Computed values

| Crystal | Functional | Remark | Δ_rH(298 K) [kJ mol⁻¹] | Gibbs free energy of reaction at 100 °C and 1 bar [kJ mol⁻¹] | Gibbs free energy of reaction at 200 °C and 1 bar [kJ mol⁻¹] | Gibbs free energy of reaction at 300 °C and 1 bar [kJ mol⁻¹] | Gibbs free energy of reaction at 400 °C and 1 bar [kJ mol⁻¹] |
|---|---|---|---|---|---|---|---|
| exchange reaction TaHI4(g) + SiH4(g) → TaH2I3(g) + SiH3I(g) | ωB97M-V//ωB97X-D3(BJ) | not checked against measurements | 52.2 | 42.4 | 39.1 | 35.7 | 32.1 |